formula	space group	method	remark	result	measured
SrCdAsF	P4/nmm	HSE06 with spin-orbit coupling where it matters, averaged at 300 K, over all directions	-	⟨m_h*⟩ (HSE06) 0.58 m₀	-
(100)-oriented MgZr3N surface	Pm-3m	r²SCAN	-	surface energy 1.63 J/m²	-
HfC(100) [Fm-3m] grown on ZnF2(100) [P42/mnm]	-	r2SCAN+rVV10	this method failed a lab check: work of separation	interfacial work of separation 1.15 J/m²	-
δ-molybdenum mononitride	P63mc	r²SCAN	-	formation energy -0.51 eV atom⁻¹	MoN (phase not stated): formation enthalpy -17 kcal/mol